Calculated properties

rev-vdW-DF2 predicts that the surface step MoF₆* + B* → MoF₅* + BF* on an Mo(110) slab carrying 23.2 preadsorbed B atoms per nm² (1.12 nm² surface supercell) (remark: this method puts whole depositions too far uphill; a ligand has nearly left the adsorbed molecule) has a reaction energy for separately adsorbed reactants and products of -1.64 eV.
r2SCAN on HSE06 geometries gives an O atom occupying a N lattice site paired with an O atom occupying a N lattice site (O_{N}–O_{N}) in aluminum nitride (charge +1, spin 1/2, about Cs symmetry, nucleus: Al with 3 N at 1.85 to 1.88 Å and 1 O at 1.87 Å, 3.21 Å from the atom with the most spin, mean of 2 alike) (remark: this charge is never the stable one) an e²qQ/h of ²⁷Al of 10.2 MHz and an atomic spin population (Voronoi partitioning) of 0.010 electrons.
DFT-r2SCAN gives Ag-for-W substitution in amorphous Ru₄₆W₂₈N₂₆ (arithmetic mean over sites) (remark: a learned potential made the glass) an Ag Bader charge of 0.12 e, an atomic volume of Ag from Bader analysis of 15.3 Å³, a magnetic moment of Ag of 0 μ_B and a separation of the silver atom from its closest neighbor of 2.33 angstrom.
PBEsol ΔSCF on r2SCAN+rVV10 geometries predicts that a surface N atom (bonded to 2 Si, and to Hf of the adsorbate; 1.5 Å below the adsorbate-free surface's top heavy atom) beside the adsorbed product of the step Hf-N-H* + Si2Cl6 → Hf-N-Si(SiCl3)Cl2* + HCl (earlier: HfCl4 binds at N-H and loses Cl as HCl, then NH3 replaces the grafted group's Cl with NH2, releasing HCl (three times); SiCl3 = trichlorosilyl) on β-Si3N4(0001) with 6.0 NH2 and 6.0 NH per nm² (coverage 0.67 per nm²) (remark: its lab check passed, but had no case like this; the product may have lower forms) has a BE(N 1s) relative to E_vac of the surface prior to adsorption (single-line experimental calibration) of 399.87 eV and a ΔBE(N 1s) vs. the substrate peak of -0.68 eV.
DFT-r2SCAN predicts that an In atom (bonded to 5 O; 3.18 Å from the defect) at an O vacancy holding two H (charge 0; as two H on metals; the missing O was bonded to 2 In and 2 Zn; nearest metals Zn at 1.9 Å, In at 2.4 Å, Zn at 2.6 Å, In at 2.8 Å and Zn at 3.0 Å) in a-InZnO (In:Zn = 1:2) (remark: not checked against measurements; a learned potential made the glass; with the core hole its sign may differ) has a ΔE_B(In 1s, initial state) with respect to the pristine-film In average of 0.02 eV and an In 1s binding energy shift without final-state effects, relative to the same atom in the absence of the defect of -0.07 eV.
DFT-PBEsol gives orthorhombic Nb₅B₆ (niobium boride) in Cmmm, orthorhombic (a < b setting) (remark: not checked against measurements) a specific Sharvin conductance, (001) plane of 0.579 ×10¹⁵ S/m², a specific Sharvin conductance, (100) plane of 0.640 ×10¹⁵ S/m², a specific Sharvin conductance, (010) plane of 0.597 ×10¹⁵ S/m², a specific Sharvin conductance, (110) plane of 0.640 ×10¹⁵ S/m², a specific Sharvin conductance, (101) plane of 0.592 ×10¹⁵ S/m² and a specific Sharvin conductance, (011) plane of 0.579 ×10¹⁵ S/m².
r2SCAN+rVV10//rev-vdW-DF2 gives the sublimation Mn2(C7H12N3)2(C5H5)2(s) → Mn2(C7H12N3)2(C5H5)2(g) (C7H12N3 has SMILES C1CN=C2[N-]CCCN2C1) (crystalline molecular solid, P1̄ symmetry, primitive-cell Z = 1) (remark: the same calculation in rev-vdW-DF2 missed its lab check on differences between like compounds; the crystal's bond lengths may be wrong, to judge by measurements) a static sublimation energy without vibrational contributions of 192.4 kJ mol⁻¹ and a molar enthalpy of sublimation at T = 298 K of 186.6 kJ mol⁻¹.
r2SCAN ΔSCF on HSE06 geometries gives a Zn atom (bonded to 3 O at 1.99 to 2.06 Å and 1 N at 2.00 Å; bonded to the added N; 7.0 Å into the amorphous InGaZn4O7 from the interface) at N on O's site with added H (charge 0; 6.8 Å into the amorphous InGaZn4O7 from the interface) in a stack of amorphous HfO₂ film on amorphous InGaZn₄O₇ (remark: atoms' shifts narrowly missed their lab check; one small model of the interface) a Zn 2p BE shift vs. the same atom without the defect of -0.04 eV.
TASK gives a Ga-site vacancy with H added, near the interface of Si₃N₄ on the polar faces of Al₀.₂₅Ga₀.₇₅N (3.2 Å deep in Al₀.₂₅Ga₀.₇₅N, measured from interface 1, its cation face (0001) adjoining Si₃N₄) (remark: one site in one model; the same calculation in HSE06 missed its lab check) a thermodynamic charge transition level ε(0/-1) referenced to the Al₀.₂₅Ga₀.₇₅N valence band maximum of 0.94 eV and a thermodynamic charge transition level ε(-1/-2) referenced to the Al₀.₂₅Ga₀.₇₅N valence band maximum of 1.42 eV.
G0W0@ωB97X-D3(BJ)//ωB97X-D3(BJ) gives gaseous Y(NMe2)2(OH) (name: bis(dimethylamido)(hydroxo)yttrium) (remark: not checked against measurements) an IE of occupied level 13, numbered from the top with degenerate levels merged of 19.4 eV, an IE of occupied level 14, numbered from the top with degenerate levels merged of 22.4 eV, an IE of occupied level 15, numbered from the top with degenerate levels merged of 26.5 eV, an IE of occupied level 16, numbered from the top with degenerate levels merged of 28.3 eV, an IE of occupied level 17, numbered from the top with degenerate levels merged of 31.5 eV and an IE of occupied level 18, numbered from the top with degenerate levels merged of 32.0 eV.
RPBE//r2SCAN+rVV10 gives the reaction H2Se(g) → SeH* + H* (dissociative adsorption) at the two atoms of one dimer (bare As and bare As) on adsorbate-free c(4×4)β GaAs(001) (dimer at the centre of its block, simulation cell of 1.28 nm²) (remark: not checked against measurements) an adsorption energy before reaction (negative if bound) of 0.09 eV and an energy change on going from the separated reactants to the product of 0.99 eV.
PBEsol ΔSCF on r2SCAN+rVV10 geometries gives a surface Ge atom (bonded to 3 Ge, and to Ta of the adsorbate; 0.4 Å below the adsorbate-free surface's top heavy atom) beside intact adsorbed TaCl5 on clean Ge(100)-p(2×2) with buckled dimers (surface coverage 0.78 nm⁻²) (remark: its lab check passed, but had no case like this; a 3p hole stands in for the 3d one) a BE(Ge 3d5/2) relative to E_vac of the surface prior to adsorption (single-line experimental calibration) of 33.55 eV and a ΔBE(Ge 3d5/2) vs. the substrate peak of -0.28 eV.
r2SCAN+rVV10 gives N₂O/(2×1)-O/W(110) with half a monolayer of threefold-site O (adsorbed as the whole molecule, 0.88 per square nanometre) (remark: at best metastable, as a reacted form is lower in r2SCAN+rVV10) an adsorbate net charge from Bader analysis of -1.04 e and an adsorbate-induced work function change of 0.39 eV.
rev-vdW-DF2//r2SCAN+rVV10 predicts that the removal of one surface atom as NbF3(g) on initially bare Nb(110), after adsorbing 9.8 F per nm² (0.92 nm² cell) (remark: not checked against measurements; an upper bound) has an energy required for removal at the least strongly held site found, any ligands being taken from the surface of 7.46 eV.
harmonic transition-state theory on RPBE//rev-vdW-DF2 predicts that MoCl₅* dissociation to MoCl₄* + Cl* over Cl-precovered (4.8 nm⁻²), Si-terminated tetragonal MoSi₂(112) (1.24 nm² surface supercell) (remark: the surface itself rearranges; the layer rearranges into a higher form than its reference, and a lower one may exist; may be too fast, as any rise to the separated fragments isn't counted) has a log10 of the reactive uptake coefficient at 300 °C, excluding site blocking by the layer of -25.2.
DFT-HSE06 predicts that a Be atom occupying an In lattice site paired with a Mg atom occupying an In lattice site (Be_{In}–Mg_{In}) in indium phosphide (ground-state structure at each charge state q) has a hydrostatic strain-induced shift in formation energy for charge state q = 0 at ΔV/V = -1.5% of -77 meV, a hydrostatic strain-induced shift in formation energy for charge state q = 0 at ΔV/V = +1.5% of 60 meV, a formation energy relative to the unstrained crystal at -2% biaxial strain in the (001) plane, most stable orientation, defect charge 0 of -254 meV, a formation energy relative to the unstrained crystal at +2% biaxial strain in the (001) plane, most stable orientation, defect charge 0 of 0 meV, an E_form(ε = -1%) − E_form(ε = 0), uniaxial σ ∥ [110], q = 0, lowest-energy orientation of -78 meV and an E_form(ε = +1%) − E_form(ε = 0), uniaxial σ ∥ [110], q = 0, lowest-energy orientation of -4 meV.
harmonic transition-state theory on rev-vdW-DF2 predicts that the reaction SiH3CH3* → CH3* + SiH3* on Si-terminated PtSi(011) (axes b < a < c) precovered with 4.4 PF3 per nm² (1.58 nm² cell) (remark: this method missed its lab check on clean surfaces' barriers; the layer rearranges into a lower form than its reference; counts from the reactant's rearranged layer; the search may have missed a lower arrangement of the layer) has a log10(k_1/s⁻¹), forward step, T = 200 °C of -2.8, a log10(k_1/s⁻¹), forward step, T = 300 °C of -0.5 and a log10(k_1/s⁻¹), forward step, T = 400 °C of 1.1.
rev-vdW-DF2 gives an ordered monolayer of the carboxylic acid C5H10O2 (R-COOH → RCOO* + ½ H2, R = butyl) on pristine Ta(110) (remark: this kind of calculation missed its lab check; at one density or more, a carboxylate has bent over, and binds through its carbon too) a molecular areal density of lowest energy per molecule (candidates 3.72, 4.35 and 5.21) of 3.72 molecules/nm².
a mean-field microkinetic model on rev-vdW-DF2 (worse than guessing on published processes) predicts that the CoSi₂ film grown by thermal ALD from successive Co(CO)₃(NO), SiH₄ and H₂ exposures, in that order, on Co/Si-terminated CoSi₂(110) (doses: 10 Pa for 2 s then 100 Pa for 10 s then 100 Pa for 10 s, with 5 s purges) (remark: this model missed its lab check; the model has no sink for the precursor's carbon, so any that stays limits growth; saturation is unsure, as dense layers rebuild the surface; no growth of CoSi2, with solid Si3N4 favoured; that may be false, as this functional puts deposition too far uphill; not yet steady) has a net GPC (Co, 100 °C) of 0.00 atoms/nm² and a net GPC (Si, 100 °C) of 0.00 atoms/nm².
ωB97M-V/C-PCM//B3LYP-D4 gives the aqueous cleavage of the Si-O bond of Si(OH)2F-OSiH3 (a cluster model of SiO2) by water (no further explicit waters, etchant at 1 mol/L, associative path) (remark: this method missed its lab check; the change with temperature is unreliable) a log10(k_Eyring/s⁻¹) per bond at 80 °C in pure water of -6.6 and a log10(k_Eyring/s⁻¹) per bond at 160 °C in pure water of -4.0.
PBEsol ΔSCF on r2SCAN+rVV10 geometries predicts that a C atom (in C3H5O2; bonded to 2 H and 2 C) of reacted EtCOOH (split into C3H5O2 (on Zr) and H (on O)) on ZrO₂(1̄11) (monoclinic, clean surface) (surface coverage 0.75 nm⁻²) (remark: its lab check passed, but had no case like this; other products may be lower) has a BE(C 1s) relative to E_vac of the surface prior to adsorption (single-line experimental calibration) of 290.35 eV.
ωB97M-V/SMD//B3LYP-D4 gives the second TS of Si-N bond breaking in the Si₃N₄ model cluster Si(NH₂)₂F-N(SiH₃)₂ by H₃PO₄ together with H₃O⁺ in aqueous solution (3 further explicit waters, etchant at 1 mol/L, its parts already together, associative path; at this point: H transfer) a Si-N Wiberg bond order (bond to the leaving group) of 0.79, an IAO atomic charge at the Si centre of 1.83 e and an IAO charge q(N) of the leaving atom of -1.31 e.
r2SCAN with HSE06 band edges predicts that a Mo atom occupying a Ga lattice site (Mo_{Ga}) in cubic ordered Ga₀.₇₅Al₀.₂₅P in P4̄3m, cubic (alloy with ordered site occupancies, growth conditions best suited to forming the defect, μ_Mo − μ_Mo(elemental) = -0.47 eV, μ_Ga − μ_Ga(elemental) = -0.1 eV) (remark: an unsure finite-size correction; not checked against measurements) has a formation energy in the +3 charge state with the Fermi level at the valence band maximum of 2.76 eV.
r2SCAN+rVV10 predicts that a free-standing (-111) film of 6 cation layers cut from monoclinic (P21/c) ZrO2 (2×1 cell, bare, doped with 2 Y for Zr and 1 O vacancy per 89 Å² cell, dopants in the second cation layer) (remark: not checked against measurements; includes a move of the O vacancy to the surface; the k-mesh can miss a band edge) has an IE (dopant-side face) of 6.53 eV, an ionisation energy of the far face of 6.84 eV, an electron affinity E_ea of the film face nearer the dopant atoms of 2.60 eV, an electron affinity of the far surface of 2.90 eV and a computed band gap E_g (counting any surface states) of 3.9 eV.